Relaxed structures from a DFT study of interstitial Be at the P core of the 90° Shockley partial in InP (F-43m)

They can include metastable forms and reference structures, such as a clean host or a free molecule. Learned potentials proposed many of the starting structures, and made any amorphous part.

The defect in the dipole's cell (BeIn288P288, net moment 2 μB), relaxed in r2SCAN:
577
Lattice="20.4103 -20.5032 0.021 22.9027 20.5032 -0.0398 0 0 16.707" pbc="T T T"
P 11.417 -10.709 0.015
P 21.115 -7.278 0.005
In 30.661 -6.495 0.006
In 8.953 -6.415 0.01
In 23.523 -6.414 0.003
P 23.632 -3.86 0.007
P 37.691 -3.876 0.044
P 8.864 -3.849 0.011
In 18.908 -2.998 0
In 26.035 -2.979 0.004
P 3.609 -0.453 0.022
P 19.29 -0.458 -0.001
P 26.339 -0.435 0.02
P 39.795 -0.442 0.005
In 8.186 0.435 0.04
In 28.768 0.408 0.01
P 29.354 2.925 -0.015
P 36.903 2.939 -0.011
P 22.058 2.977 -0.01
P 15.009 3.105 -0.011
In 31.884 3.666 0.031
In 24.489 3.841 -0.01
In 39.306 3.837 -0.021
In 17.389 3.91 -0.005
P 31.888 6.278 -0.001
P 17.445 6.449 -0.002
P 24.599 6.401 -0.013
In 27.026 7.237 -0.012
In 34.305 7.198 -0.011
In 19.841 7.289 -0.013
P 19.846 9.837 -0.012
P 27.056 9.803 -0.018
In 29.48 10.64 -0.008
In 15.05 10.663 0.019
In 22.244 10.69 -0.022
P 22.192 13.246 -0.029
P 29.446 13.212 -0.025
In 17.384 14.084 0.003
In 19.646 17.51 -0.016
In 33.068 -3.08 0.057
In 37.36 0.381 0.149
P 15.007 13.202 0.061
In 14.539 0.599 0.199
In 12.043 0.636 1.438
P 12.74 -3.734 1.946
In 12.666 -6.327 2.035
P 11.438 3.067 2.01
In 6.764 3.901 2.032
In 13.803 3.973 2.043
In 9.076 7.308 2.034
In 23.252 17.498 2.047
P 22.954 20.051 2.044
P 17.657 -17.517 2.097
In 20.052 -16.654 2.094
P 19.929 -14.1 2.092
P 27.102 -14.063 2.073
In 15.029 -13.29 2.097
In 22.327 -13.243 2.088
P 15.034 -10.705 2.091
P 22.287 -10.69 2.087
P 29.463 -10.664 2.075
In 31.878 -9.871 2.081
In 10.216 -9.81 2.105
In 17.458 -9.841 2.094
In 24.684 -9.826 2.087
P 17.502 -7.272 2.101
P 24.706 -7.277 2.086
P 31.858 -7.345 2.077
P 10.232 -7.215 2.095
In 19.928 -6.419 2.097
In 27.107 -6.427 2.08
P 20.057 -3.859 2.107
P 27.189 -3.88 2.075
P 5.233 -3.846 2.096
In 29.593 -3.057 2.064
In 7.649 -2.972 2.13
In 15.267 -2.954 2.066
In 22.482 -2.984 2.099
In 36.507 -2.893 2.103
P 15.835 -0.454 2.143
P 29.906 -0.519 2.062
P 22.8 -0.436 2.109
P 35.91 -0.434 2.051
In 4.784 0.429 2.115
In 18.223 0.425 2.122
In 40.96 0.439 2.067
In 25.215 0.453 2.097
P 4.413 2.971 2.072
P 18.495 2.976 2.085
P 25.682 2.985 2.083
In 35.594 3.672 2.084
In 20.897 3.848 2.085
In 28.159 3.812 2.079
P 35.516 6.284 2.067
P 21.003 6.405 2.077
P 28.237 6.38 2.079
P 13.851 6.496 2.077
In 30.691 7.173 2.096
In 16.259 7.287 2.085
In 23.409 7.269 2.074
P 16.254 9.825 2.095
P 23.439 9.828 2.069
P 30.712 9.77 2.076
In 18.646 10.68 2.077
In 25.851 10.676 2.067
P 18.598 13.225 2.075
P 25.817 13.24 2.059
In 20.984 14.087 2.065
In 28.231 14.09 2.063
P 20.871 16.637 2.055
In 34.209 -6.397 2.151
P 34.146 -3.847 2.227
P 7.246 -0.418 2.224
In 32.354 0.332 2.217
P 33.075 2.815 2.164
P 12.18 -0.411 3.85
In 37.301 0.391 3.971
P 30.645 -4.067 4.137
P 37.714 -3.874 4.145
In 11.601 -2.918 4.093
P 39.76 -0.432 4.124
In 28.795 0.393 4.109
P 14.909 2.982 4.121
P 7.926 3.122 4.149
In 39.317 3.841 4.139
In 10.31 3.98 4.104
P 10.274 6.505 4.123
P 29.509 13.276 4.144
In 24.587 14.076 4.149
P 24.466 16.632 4.14
In 19.663 17.522 4.133
P 21.255 -17.524 4.184
In 23.639 -16.652 4.18
P 16.3 -14.1 4.178
P 23.522 -14.104 4.178
In 18.711 -13.247 4.177
In 25.909 -13.239 4.172
P 11.42 -10.714 4.187
P 18.683 -10.687 4.177
P 25.865 -10.695 4.173
In 28.258 -9.854 4.165
In 13.829 -9.798 4.17
In 21.094 -9.832 4.177
P 21.134 -7.275 4.178
P 28.251 -7.322 4.168
P 13.853 -7.206 4.153
In 30.667 -6.577 4.168
In 16.302 -6.387 4.187
In 23.541 -6.407 4.175
In 9.026 -6.299 4.183
P 23.667 -3.853 4.176
P 16.407 -3.82 4.199
P 9.057 -3.684 4.186
In 3.96 -3.018 4.178
In 18.873 -2.981 4.192
In 26.077 -2.988 4.167
P 3.595 -0.467 4.171
P 26.384 -0.442 4.171
In 1.189 0.432 4.167
In 14.633 0.423 4.201
In 21.696 0.441 4.221
P 29.348 2.918 4.181
P 36.914 2.949 4.16
P 22.066 2.985 4.175
In 17.313 3.837 4.163
In 24.492 3.859 4.166
P 31.89 6.276 4.202
P 17.41 6.391 4.168
P 24.608 6.42 4.163
In 34.31 7.192 4.153
In 12.675 7.319 4.166
In 19.81 7.254 4.163
In 27.034 7.266 4.159
P 12.655 9.847 4.167
P 19.833 9.807 4.16
P 27.079 9.836 4.154
In 15.055 10.676 4.171
In 22.231 10.671 4.158
In 29.507 10.687 4.152
P 15.017 13.215 4.181
P 22.187 13.226 4.151
In 17.397 14.087 4.153
P 19.273 -0.442 4.258
In 8.288 0.617 4.317
In 31.873 3.668 4.262
In 32.933 -3.073 4.357
P 32.271 -0.597 4.951
In 10.969 0.629 5.8
P 30.247 -0.631 5.951
P 36.267 -0.477 6.114
In 29.618 -3.114 6.218
In 36.544 -3.025 6.231
In 40.924 0.439 6.203
P 4.413 2.985 6.25
P 11.436 3.087 6.195
In 28.13 3.837 6.235
In 13.852 3.889 6.233
P 13.842 6.434 6.24
P 28.231 6.399 6.25
P 35.57 6.386 6.245
In 9.079 7.309 6.221
In 23.404 7.266 6.249
P 23.437 9.824 6.247
P 30.704 9.802 6.245
In 18.642 10.664 6.244
In 25.851 10.667 6.244
P 18.599 13.21 6.23
P 25.814 13.229 6.236
In 20.983 14.087 6.236
In 28.228 14.072 6.229
P 20.869 16.641 6.219
In 23.251 17.508 6.226
P 22.945 20.064 6.22
P 17.644 -17.515 6.273
In 20.047 -16.656 6.273
P 19.925 -14.099 6.27
P 27.103 -14.058 6.271
In 15.079 -13.237 6.264
In 22.325 -13.243 6.269
P 15.056 -10.665 6.256
P 22.29 -10.687 6.267
P 29.462 -10.659 6.257
In 10.217 -9.807 6.27
In 17.48 -9.825 6.264
In 24.688 -9.821 6.26
In 31.869 -9.848 6.28
P 17.525 -7.263 6.26
P 24.717 -7.27 6.264
P 31.858 -7.317 6.282
P 10.229 -7.213 6.272
In 34.251 -6.491 6.306
In 19.95 -6.41 6.266
In 27.122 -6.431 6.261
In 12.662 -6.331 6.26
P 5.226 -3.867 6.257
P 20.088 -3.854 6.265
P 27.209 -3.882 6.258
P 12.724 -3.735 6.261
In 7.639 -2.985 6.255
In 22.516 -2.981 6.268
In 15.227 -2.929 6.303
P 7.092 -0.461 6.294
P 22.889 -0.438 6.282
In 4.696 0.438 6.26
In 18.05 0.439 6.32
In 25.307 0.452 6.275
P 18.468 2.976 6.257
P 25.676 2.996 6.257
In 20.881 3.848 6.255
In 35.676 3.818 6.253
In 6.77 3.905 6.268
P 20.996 6.405 6.254
In 30.675 7.22 6.257
In 16.242 7.271 6.25
P 16.245 9.814 6.251
P 34.21 -3.954 6.357
P 15.581 -0.382 6.414
P 33.256 2.903 6.361
In 33.927 0.407 6.637
P 10.544 -0.477 8.069
In 29.126 0.419 8.195
In 37.403 0.388 8.191
In 25.911 -13.194 8.349
P 25.888 -10.65 8.35
In 13.842 -9.817 8.349
In 28.287 -9.797 8.343
P 13.886 -7.239 8.329
P 37.725 -3.928 8.311
P 16.462 -3.849 8.347
In 11.279 -2.959 8.266
In 26.117 -2.96 8.345
P 39.805 -0.456 8.301
P 26.615 -0.429 8.268
In 21.704 0.443 8.342
P 36.913 2.927 8.336
P 7.95 2.993 8.329
P 22.055 2.988 8.346
P 29.398 2.965 8.293
P 15.006 3.107 8.342
In 39.316 3.846 8.325
In 10.292 3.946 8.297
In 17.384 3.918 8.348
In 24.484 3.859 8.342
P 31.89 6.344 8.348
P 24.596 6.415 8.342
P 10.264 6.475 8.304
P 17.441 6.456 8.342
In 27.025 7.244 8.343
In 34.316 7.224 8.33
In 12.669 7.283 8.327
In 19.837 7.293 8.342
P 12.654 9.815 8.335
P 19.844 9.841 8.339
P 27.055 9.809 8.338
In 15.059 10.633 8.347
In 29.478 10.646 8.339
In 22.243 10.689 8.335
P 22.195 13.244 8.328
P 29.445 13.216 8.327
In 17.409 14.035 8.322
In 24.599 14.088 8.325
P 24.485 16.646 8.313
In 19.668 17.491 8.31
P 21.259 -17.525 8.36
In 23.641 -16.651 8.361
P 16.296 -14.095 8.359
P 23.533 -14.096 8.355
In 18.71 -13.241 8.359
P 11.421 -10.689 8.366
P 18.684 -10.679 8.357
In 21.097 -9.822 8.355
P 21.141 -7.263 8.357
P 28.313 -7.25 8.352
In 8.953 -6.412 8.363
In 16.326 -6.408 8.35
In 23.553 -6.395 8.354
In 30.72 -6.414 8.364
P 30.796 -3.856 8.352
P 8.862 -3.846 8.366
P 23.698 -3.837 8.352
In 3.988 -3.007 8.354
In 18.909 -2.991 8.354
P 3.634 -0.453 8.387
P 19.288 -0.449 8.356
In 1.201 0.429 8.355
In 8.187 0.435 8.398
In 31.888 3.762 8.378
P 15.026 13.168 8.368
In 33.219 -3.093 8.53
In 14.531 0.603 8.558
P 33.991 -0.628 9.081
In 12.039 0.636 9.797
P 36.01 -0.641 10.079
P 12.741 -3.729 10.299
In 25.345 0.439 10.345
P 17.66 -17.513 10.441
In 20.059 -16.649 10.447
P 19.932 -14.096 10.443
P 27.1 -14.061 10.427
In 15.037 -13.28 10.447
In 22.331 -13.236 10.441
P 15.04 -10.696 10.442
P 22.298 -10.682 10.44
P 29.453 -10.664 10.43
In 31.861 -9.869 10.44
In 17.465 -9.834 10.446
In 24.695 -9.812 10.441
P 24.73 -7.261 10.439
P 31.841 -7.34 10.448
P 10.234 -7.206 10.448
In 19.938 -6.411 10.443
In 27.131 -6.4 10.439
In 12.668 -6.321 10.388
P 20.079 -3.85 10.448
P 27.247 -3.849 10.434
In 36.543 -3.148 10.413
In 15.268 -2.95 10.418
In 22.508 -2.973 10.429
P 30.044 -0.48 10.368
P 22.892 -0.43 10.408
In 40.931 0.444 10.387
P 4.415 2.972 10.43
P 18.492 2.986 10.438
P 25.705 2.985 10.411
P 11.436 3.067 10.364
In 35.561 3.702 10.404
In 28.179 3.795 10.421
In 6.765 3.903 10.388
In 20.895 3.858 10.44
In 13.802 3.97 10.398
P 35.521 6.305 10.409
P 20.999 6.415 10.435
P 28.247 6.37 10.421
P 13.852 6.493 10.43
In 9.072 7.309 10.388
In 16.261 7.279 10.436
In 23.408 7.272 10.435
P 16.255 9.815 10.44
P 23.436 9.831 10.429
P 30.709 9.794 10.429
In 18.646 10.674 10.433
In 25.851 10.675 10.427
P 18.596 13.221 10.427
P 25.816 13.239 10.42
In 20.984 14.083 10.418
In 28.231 14.087 10.421
P 20.866 16.636 10.403
In 23.25 17.499 10.399
P 22.929 20.053 10.387
In 10.218 -9.799 10.458
P 17.511 -7.265 10.45
In 34.249 -6.582 10.507
P 5.232 -3.849 10.457
In 7.649 -2.974 10.489
In 29.661 -3.023 10.455
P 15.835 -0.449 10.496
In 4.79 0.43 10.484
In 18.22 0.434 10.476
P 33.049 2.898 10.502
In 30.685 7.206 10.451
P 34.216 -4.069 10.613
P 7.25 -0.42 10.583
In 32.418 0.413 10.785
P 12.183 -0.411 12.208
In 37.174 0.409 12.332
In 11.602 -2.918 12.449
P 39.66 -0.441 12.391
In 28.829 0.408 12.435
P 21.251 -17.526 12.538
In 23.637 -16.652 12.535
P 16.289 -14.116 12.528
P 23.521 -14.103 12.531
In 18.704 -13.258 12.53
In 25.908 -13.234 12.526
P 11.425 -10.7 12.538
P 18.679 -10.696 12.528
P 25.869 -10.688 12.527
In 13.835 -9.79 12.521
In 21.09 -9.837 12.527
In 28.263 -9.835 12.521
P 21.131 -7.279 12.526
P 28.264 -7.3 12.529
P 13.858 -7.199 12.504
In 30.67 -6.496 12.538
In 16.307 -6.382 12.536
In 23.537 -6.406 12.521
In 9.027 -6.3 12.541
P 23.664 -3.852 12.515
P 37.716 -3.895 12.537
P 16.415 -3.815 12.546
P 9.058 -3.685 12.543
In 3.95 -3.018 12.535
In 18.884 -2.976 12.531
In 26.074 -2.976 12.509
P 3.571 -0.468 12.524
P 26.396 -0.432 12.469
In 1.155 0.426 12.522
In 21.742 0.432 12.525
P 29.372 2.934 12.531
P 14.91 2.982 12.476
P 22.078 2.981 12.517
P 36.87 2.955 12.479
P 7.925 3.119 12.503
In 17.314 3.842 12.519
In 24.509 3.841 12.507
In 39.304 3.821 12.478
In 10.308 3.976 12.458
P 17.407 6.397 12.528
P 24.616 6.406 12.511
P 10.27 6.5 12.475
In 27.044 7.248 12.511
In 34.316 7.211 12.501
In 12.671 7.31 12.518
In 19.807 7.26 12.524
P 12.653 9.837 12.515
P 19.826 9.816 12.525
P 27.082 9.822 12.508
In 15.068 10.617 12.541
In 22.226 10.674 12.518
In 29.505 10.687 12.514
P 22.177 13.231 12.513
P 29.509 13.275 12.502
In 17.402 14.06 12.521
In 24.58 14.077 12.506
P 24.453 16.635 12.497
In 19.656 17.516 12.477
P 30.696 -3.972 12.555
P 19.306 -0.439 12.589
In 14.636 0.423 12.557
In 31.885 3.74 12.613
P 31.887 6.329 12.557
P 15.042 13.142 12.569
In 33.076 -3.118 12.68
In 8.289 0.615 12.676
P 32.868 -0.629 13.013
In 10.97 0.629 14.156
In 40.804 0.419 14.544
P 11.437 3.087 14.549
P 17.615 -17.526 14.618
In 20.026 -16.674 14.621
P 19.909 -14.116 14.623
P 27.099 -14.064 14.623
In 22.31 -13.26 14.621
In 15.092 -13.229 14.621
P 15.058 -10.66 14.608
P 22.271 -10.706 14.62
P 29.457 -10.668 14.608
In 31.862 -9.854 14.622
In 10.219 -9.812 14.629
In 17.482 -9.824 14.616
In 24.667 -9.844 14.613
P 17.521 -7.264 14.611
P 24.675 -7.299 14.617
P 31.849 -7.328 14.628
P 10.232 -7.216 14.627
In 27.073 -6.466 14.615
In 19.944 -6.414 14.614
In 12.664 -6.331 14.614
P 5.222 -3.869 14.61
P 20.077 -3.859 14.61
P 27.107 -3.931 14.618
P 12.73 -3.735 14.615
In 29.494 -3.13 14.626
In 7.635 -2.986 14.609
In 22.504 -2.988 14.607
In 36.544 -3.035 14.64
P 29.612 -0.605 14.596
P 7.083 -0.463 14.648
P 36.531 -0.479 14.599
P 22.876 -0.447 14.613
In 4.685 0.433 14.609
In 25.293 0.443 14.59
P 4.409 2.98 14.602
P 18.475 2.973 14.608
P 25.684 2.984 14.606
In 20.891 3.837 14.601
In 28.145 3.812 14.608
In 6.767 3.901 14.62
In 13.854 3.887 14.587
In 35.675 3.861 14.616
P 13.842 6.432 14.593
P 21 6.397 14.605
P 28.236 6.382 14.607
P 35.58 6.416 14.595
In 30.674 7.215 14.636
In 9.074 7.302 14.572
In 16.243 7.267 14.62
In 23.411 7.255 14.599
P 16.246 9.809 14.64
P 23.438 9.816 14.599
P 30.705 9.799 14.608
In 18.636 10.677 14.613
In 25.852 10.66 14.595
P 18.584 13.228 14.62
P 25.812 13.224 14.587
In 20.969 14.1 14.597
In 28.226 14.071 14.585
P 20.841 16.657 14.585
In 23.227 17.514 14.58
P 22.865 20.065 14.555
In 34.254 -6.535 14.672
P 34.235 -4.016 14.724
In 15.234 -2.929 14.653
In 18.074 0.433 14.658
P 33.277 2.927 14.67
Be 31.632 -0.548 14.756
P 15.599 -0.382 14.762
In 34.247 0.506 14.797
P 10.543 -0.479 16.421
In 11.281 -2.962 16.618
P 32.812 -0.582 16.551
P 21.243 -17.533 16.708
In 23.627 -16.665 16.712
P 16.293 -14.101 16.716
P 23.52 -14.112 16.708
In 18.705 -13.249 16.715
In 25.897 -13.217 16.703
P 18.674 -10.688 16.711
P 25.864 -10.678 16.703
In 13.836 -9.827 16.704
In 21.084 -9.835 16.71
In 28.263 -9.839 16.697
P 28.259 -7.306 16.7
P 13.882 -7.247 16.682
In 16.323 -6.414 16.704
P 30.693 -3.976 16.693
P 16.459 -3.854 16.701
In 3.98 -3.005 16.703
In 1.164 0.419 16.686
In 21.708 0.433 16.689
P 7.95 2.992 16.68
In 10.292 3.947 16.65
P 10.265 6.476 16.656
In 12.671 7.284 16.678
P 12.656 9.815 16.679
In 24.595 14.09 16.674
P 24.476 16.649 16.66
